Q: What does hybrid DFT (HSE06) give for a zirconium substitutional on aluminum in alpha-Al₂O₃ [R3̄c] (charge -1, spin 1, about C3 symmetry, nucleus: Al with 6 O at 1.81 to 1.99 Å, 3.63 Å from the atom with the most spin, mean of 3 alike) (remark: the isotropic part lacks core polarization)?
A: The principal ²⁷Al hyperfine value (smallest in size) is 10.7 MHz, the principal ²⁷Al hyperfine value (middle in size) is 10.8 MHz and the principal ²⁷Al hyperfine value (largest in size) is 12.5 MHz.

Task: estimate the hybrid DFT (HSE06) result for a vacancy of Al in wurtzite AlN [P63mc] (charge 0, spin 3/2, about C3v symmetry, nucleus: Al with 4 N at 1.86 to 1.91 Å, 3.13 Å from the atom with the most spin, mean of 3 alike) (remark: the isotropic part lacks core polarization).
Answer: principal ²⁷Al hyperfine value (smallest in size) -6.16 MHz, principal ²⁷Al hyperfine value (middle in size) -6.97 MHz and principal ²⁷Al hyperfine value (largest in size) -7.28 MHz